Simulation summary

| Formula | System | Functional | Remark | Infrared intensity (per cell, summed over both in-plane directions) [km/mol] |
|---|---|---|---|---|
| amorphous SiO₂ surface with 4.1 OH groups per nm² | band of the Si-O stretch of OH bonded to Si (mixed with the motion of the slab's own bonds; the 2nd highest in wavenumber of 3 such; 2 modes per cell) at the reacting site after the step O-H* + HfCl4 → O-HfCl3* + HCl, 1.5 nm² supercell | PBEsol | not checked against measurements; one small patch, and a learned potential made the glass; the product may have lower forms; rough, from few k-points | 350 |